Calculated properties

We ran transition-state theory on optB88-vdW//r²SCAN+rVV10 (no better than guessing on published processes) on the initial uptake of (cyclopentadienyl)trimethoxohafnium with no inhibitor on bare Mo(110) versus amorphous SiO2 with 4.1 OH per nm² (precursor at 10 Pa) (remark: r2SCAN+rVV10 missed its lab check on sticking probabilities; first steps on ideal surfaces, not a film's selectivity; one patch of a glass that a learned potential made; the slab has a lower form; this approach missed its lab check on selectivity; uptake on Mo(110) may be too high) and found that its log10(R_Mo(110)/R_SiO2) for uptake at 150 °C is 0.0, its log10(R_Mo(110)/R_SiO2) for uptake at 250 °C is 0.0 and its log10(R_Mo(110)/R_SiO2) for uptake at 350 °C is 0.1.